First-principles data

We ran DFT-HSE06 on NaCaScF6 (P42nm) and found that its calculated energy band gap is 9.25 eV.
We ran DFT-r2SCAN on VNi6In (P4/mmm) and found that its closest Ni–Ni contact distance is 2.45 Å, its nearest-neighbour bond length d(V–Ni) is 2.45 Å and its nearest-neighbour bond length d(Ni–In) is 2.55 Å.
When Mg2AgIn (I4/mmm) is calculated with DFT-r2SCAN, the ρλ along the worst axis is 11.4 ×10⁻¹⁶ Ω m².
We ran r²SCAN+rVV10 on C2H2Cl4 (P212121) and found that its average volume of carbon atoms by Bader partitioning is 7.0 Å3, its average volume of hydrogen atoms by Bader partitioning is 5.4 Å3 and its average volume of chlorine atoms by Bader partitioning is 28.6 Å3.
When CaMgNiH4 (P213) is calculated with DFT-r2SCAN, the energy spacing of the two uppermost valence bands is 0.00 eV.
We ran DFT-HSE06 on ZnGe(SO4)3 (R3c) and found that its calculated energy band gap is 4.94 eV.
We ran DFT-r2SCAN on Y5Si2Se2 (Cmce) and found that its density of states at the Fermi energy is 0.63 per eV per atom.
We ran r²SCAN+rVV10 on GaCl2 (Pnna) and found that its number of 4s electrons per gallium atom in filled states is 1.4, its Ga 4s-band center vs. VBM (occupied states) is -3.41 eV, its number of 4p electrons per gallium atom in filled states is 1.1, its number of 3p electrons per chlorine atom in filled states is 5.4 and its Cl 3p-band center vs. VBM (occupied states) is -2.27 eV.